| Crystal | Symmetry | Theory | Volume per atom [Å³ per atom] |
|---|---|---|---|
| Hf6N6Pb2Sc | R-3m, rhombohedral | r2SCAN | 14.9 |
| CeHfO2N | Pna21 | r2SCAN | 13.7 |
| Ag3LaSe3 | R-3, rhombohedral | r²SCAN+rVV10 | 24.6 |
| CuPSe2 | C2/c, monoclinic | r²SCAN+rVV10 | 21.6 |
| BaP3SnY | Pnma, orthorhombic | r²SCAN+rVV10 | 27.0 |
| OsRh3W2 | Pmn21, orthorhombic | r2SCAN | 14.4 |
| Ba3CaIr2O9 | P63/mmc | r2SCAN | 14.6 |
| CaBePF | R-3m | r2SCAN | 15.1 |